Calculated properties

tetragonal copper dialuminide in I4/mcm, Mg on the Al site, rich conditions defined by equilibrium with the elemental solids or by vacancy formation energies falling to zero, other intermetallic or compound phases disregarded | r2SCAN meta-GGA (remark: not checked against measurements) | dissolution energy of Mg from bulk Mg (Cu-rich) -0.09 eV | dissolution energy of Mg from bulk Mg (Al-rich) 0.15 eV